First-principles data

At the RPBE//rev-vdW-DF2 level, CpH adsorbed on Si-terminated ZrSi2(021) (axes c < a < b) (remark: the same calculation in rev-vdW-DF2 missed its lab check) shows an adsorption energy E_ads (negative = bound) of -0.26 eV and a formation energy w.r.t. CH₄(g) + H₂(g) of 6.24 eV.

At the RPA@PBEsol//r2SCAN+rVV10 level, MoOCl₄ on α-quartz SiO₂(0001) with 9.7 geminal silanols per nm² (undissociated, 0.70 molecules/nm²) (remark: not checked against measurements) shows an adsorption energy (negative if bound) of -0.61 eV.

According to rev-vdW-DF2, Ru(C2H5)Cp(CO)2 adsorbed on Ru(0001) (remark: this method missed its lab check) has an adsorption energy E_ads (negative = bound) of -2.81 eV and a formation energy ΔEf with respect to solid ruthenium and gaseous CH₄, H₂O and H₂ of 8.39 eV.

At the rev-vdW-DF2 level, thiophene adsorbed on bare Rh(111) (undissociated, 1.01 molecules/nm²) (remark: the same calculation in r2SCAN+rVV10 missed its lab check; at best metastable, as a reacted form is lower in r2SCAN+rVV10) shows an adsorption energy (negative if bound) of -2.64 eV.

At the RPBE//rev-vdW-DF2 level, adsorbed H₂ on Si/Ti-terminated Ti₅Si₃(0001) (remark: the same calculation in rev-vdW-DF2 missed its lab check; the program warned about an electronic state) shows an adsorption energy E_ads (negative = bound) of -0.17 eV.

According to ωB97M-V//r2SCAN+rVV10, atomic I adsorbed on hydroxylated α-Al2O3(0001), with 15.3 bridging OH per nm² (coverage 0.73 per nm²) (remark: not checked against measurements) has an adsorption energy (negative if bound) of -0.63 eV and a binding energy relative to ½ I2 (negative = more stable than ½ I2) of 0.27 eV.

At the RPBE//rev-vdW-DF2 level, surface-bound Al(CH₃)ClF on aluminum-terminated RuAl(100) (remark: the same calculation in rev-vdW-DF2 missed its lab check) shows an adsorption energy E_ads (negative = bound) of -1.56 eV and a formation energy with Al(s), CH₄(g), HCl(g), HF(g) and H₂(g) as reference species of -3.21 eV.

At the r2SCAN+rVV10 level, InMe3 adsorbed on hydroxylated bixbyite In2O3(111), with 3.4 bridging OH per nm² (undissociated, 0.56 molecules/nm²) (remark: not checked against measurements; at best metastable, as a reacted form is lower in r2SCAN+rVV10) shows an adsorption energy (negative if bound) of -1.56 eV.

At the r2SCAN+rVV10//rev-vdW-DF2 level, surface-bound AlClI₂ on aluminum-terminated Al₃Ta(110) (remark: the same calculation in rev-vdW-DF2 missed its lab check) shows an adsorption energy E_ads (negative = bound) of -2.68 eV and a formation energy ΔEf with respect to solid aluminum and gaseous HCl, HI and H₂ of -5.60 eV.

According to RPBE//rev-vdW-DF2, Al(N(CH3)2)2(MeCp) adsorbed on Al/Sc-terminated Al3Sc(111) (remark: the same calculation in rev-vdW-DF2 missed its lab check) has an adsorption energy E_ads (negative = bound) of -0.10 eV and a formation energy ΔEf with respect to solid aluminum and gaseous CH₄, NH₃ and H₂ of 11.54 eV.

According to r2SCAN+rVV10, MgCp2 adsorbed on hydroxylated monoclinic HfO2(-111), with 2.3 terminal OH, 2.3 bridging OH and 2.3 H2O per nm² (coverage 0.76 per nm², intact) (remark: not checked against measurements; partly dissociated, with a bond stretched by over 18%; a bond of the surface opens) has an adsorption energy (negative if bound) of -1.45 eV.

At the r2SCAN+rVV10 level, ZrCp(NMe2)3 adsorbed on Mo(110), with half a layer of O in threefold hollows (2×1) (coverage 0.89 per nm², intact) (remark: not checked against measurements; at best metastable, as a reacted form is lower in r2SCAN+rVV10) shows an adsorption energy (negative if bound) of -2.23 eV.

At the HSE06-D3//r2SCAN+rVV10 level, Hf(NEtMe)4 adsorbed on hydroxylated hexagonal La2O3(0001), with 10.0 OH per nm² (undissociated, 0.83 molecules/nm²) (remark: not checked against measurements; one of several forms of this termination; the surface is metastable, as it has a lower form; a bond of the surface opens) shows an adsorption energy (negative if bound) of -2.13 eV.

According to RPBE-D3//r2SCAN+rVV10, trisilylamine adsorbed on fluorinated β-Ga2O3(010), with 2.9 terminal F and 8.7 bridging F per nm² (undissociated, 0.73 molecules/nm²) (remark: not checked against measurements; the surface is metastable, as it has a lower form; at best metastable, as a reacted form is lower in r2SCAN+rVV10) has an adsorption energy (negative if bound) of -0.94 eV.

At the optB88-vdW//rev-vdW-DF2 level, surface-bound Si₂Cl₆ on silicon-terminated Mo₅Si₃(110) (remark: the same calculation in rev-vdW-DF2 missed its lab check) shows an adsorption energy E_ads (negative = bound) of -0.68 eV and a formation energy relative to HCl(g), SiH₄(g) and H₂(g) of -5.60 eV.

At the r2SCAN+rVV10 level, trimethylchlorosilane (TMCS) adsorbed on clean Ni(111) (undissociated, 1.20 molecules/nm²) (remark: this method missed its lab check) shows an adsorption energy (negative if bound) of -0.70 eV.